First-principles data

| compound | space group | case | theory | remark | result |
|---|---|---|---|---|---|
| HfSe2S | P21/m | - | r²SCAN+rVV10 | - | density 6.86 g/cm³; energy above competing phases -6 meV/atom; cohesive energy 5.06 eV/atom |
| rhombohedral HfZrN2 | R-3m, No. 166 | - | r2SCAN meta-GGA | with spin-orbit coupling | energy above competing phases 51 meV/atom |
| monoclinic Mg6Pd3Sn | C2/c, No. 15 | (0 1 0) facet | r2SCAN meta-GGA | - | surface energy 1.01 J/m2 |
| monoclinic Ca3Cr2O8 | C2/c, No. 15 | - | HSE06 hybrid DFT | - | computed least direct gap 2.44 eV; density 3.58 g/cm³ |
| orthorhombic Dy3Er3Pb2B2 | Pmmm, No. 47 | (0 0 1) facet | r2SCAN meta-GGA | - | surface energy 1.14 J/m2 |
| cubic Sc2Zn2O | Fd-3m, No. 227 | - | r²SCAN+rVV10 | - | volume 18.6 Å³/atom |
| rhombohedral LiPt2 | R-3m, No. 166 | - | r2SCAN meta-GGA | - | density 15.24 g/cm³; energy above competing phases 143 meV/atom; cohesive energy 4.70 eV/atom; states at Fermi level 0.46 per eV per atom |
| CeOCl2 | P63/mmc | - | HSE06+D3 | - | computed least direct gap 2.69 eV; computed band gap with spin-orbit coupling 2.43 eV; density 4.65 g/cm³; energy above competing phases 78 meV/atom |
| cubic NiCuAl2 | Fm-3m, No. 225 | - | r²SCAN+rVV10 | - | volume 12.2 Å³/atom |
| Ca3CdO4 | R-3m | - | DD-r²SCANH with spin-orbit coupling | - | computed band gap 5.29 eV |
| monoclinic Cs2LaReN4 | P21, No. 4 | - | r2SCAN meta-GGA | - | density 5.92 g/cm³; energy above competing phases -61 meV/atom; cohesive energy 4.81 eV/atom |
| hexagonal CsNaY3(O2)F9 | P-6m2, No. 187 | - | HSE06 hybrid DFT | - | computed least direct gap 6.76 eV |
| rhombohedral Rb3Cd7TlIn3Sb13 | R3m, No. 160 | - | HSE06 hybrid DFT | - | computed least direct gap 0.97 eV |
| orthorhombic Zn2AuAlTe4 | Pmn21, No. 31 | - | HSE06 hybrid DFT | - | computed band gap 1.81 eV |
| orthorhombic VCrAlB2 | Cmcm, No. 63 | - | r2SCAN meta-GGA | - | bulk modulus 193 GPa |
| trigonal Zr3TiTa16N24 | P312, No. 149 | - | r2SCAN meta-GGA | - | density 11.97 g/cm³; energy above competing phases 2 meV/atom; cohesive energy 7.47 eV/atom; states at Fermi level 0.04 per eV per atom |
| Al2Ge4O9 | R3 | start: r²SCAN, carriers: holes | G0W0 from r²SCAN, with spin-orbit coupling where it matters, at 300 K | - | density-of-states mass of the holes by G0W0 0.77 mₑ |
| trigonal MoB2S4 | P3m1, No. 156 | - | G0W0 from r²SCAN, before the exciton | - | computed band gap by G0W0, before the exciton 2.08 eV |
| ZnGa2ZrN4 | I-42m | (112) surface | r2SCAN meta-GGA | may be polar | surface energy 2.06 J/m2 |
| hexagonal SrGa4Al8O19 | P63/mmc, No. 194 | - | r2SCAN meta-GGA | - | volume 9.6 Å³/atom |
| RbBaTiTaO6 | R3m | - | r2SCAN meta-GGA | - | formation energy -3.11 eV/atom |
| tetragonal Hf3TiTe2 | P4mm, No. 99 | - | r²SCAN+D4 | - | shear modulus 35 GPa; Young's modulus 85 GPa |
| trigonal ZnInNS | P3m1, No. 156 | temperature: 300, grain: 20 | r²SCAN+rVV10 | - | lattice thermal conductivity in its best direction at 300 K by the Boltzmann equation in r2SCAN 45.99 W/(m K); mean lattice thermal conductivity with one isotope of each element at 300 K by the Boltzmann equation in r2SCAN 43.10 W/(m K); share of the heat-carrying phonons' scattering that is by four-phonon collisions at 300 K by the Boltzmann equation in r2SCAN 13.4 %; free path beyond which half of the heat is carried at 300 K by the Boltzmann equation in r2SCAN 262.0 nm; lattice thermal conductivity along a at 300 K by the Boltzmann equation in r2SCAN 45.99 W/(m K); lattice thermal conductivity along b at 300 K by the Boltzmann equation in r2SCAN 45.99 W/(m K) |
| tetragonal NH4WO3 | P-4m2, No. 115 | (1 1 2) facet | r2SCAN meta-GGA | - | surface energy 0.55 J/m2 |
| cubic TiMnFeSi | F-43m, No. 216 | (1 1 0) facet | r2SCAN meta-GGA | - | surface energy 2.01 J/m2 |
| hexagonal SnTaS2 | P-6m2, No. 187 | gap: HSE06, wavelength: 248, period: 100, width: 30, height: 120 | Meep, on r²SCAN | - | wire-grid extinction ratio at 248 nm 38.7 dB; wire-grid transmittance at 248 nm 48 % |
| Zn3Ga9O16 | P-4m2 | - | r2SCAN meta-GGA | - | density 6.12 g/cm³; energy above competing phases 43 meV/atom; cohesive energy 4.66 eV/atom; states at Fermi level 0.04 per eV per atom |
| triclinic Hg4As3P5 | P1, No. 1 | - | r²SCAN's bands fitted to HSE06's (with spin-orbit coupling) | - | band gap of the bands used, in HSE06 with spin-orbit coupling 1.00 eV |
| rhombohedral Bi3Se4 | R-3m, No. 166 | - | r²SCAN+D4 | - | computed band gap 0.00 eV |
| orthorhombic KMgI3 | Pnma, No. 62 | - | r²SCAN+rVV10 | - | density 4.15 g/cm³; energy above competing phases 0 meV/atom; cohesive energy 2.83 eV/atom |
| Ba2SnSbO6 | R3m | - | r²SCAN+rVV10 | - | shear modulus 81 GPa; Young's modulus 204 GPa |
| tetragonal HgBeTe2 | I-42d, No. 122 | carriers: electrons | a thermal average over PBEsol's bands (fitted to HSE06's, with spin-orbit coupling) | - | electrons' conductivity mass on HSE06's bands 0.279 mₑ |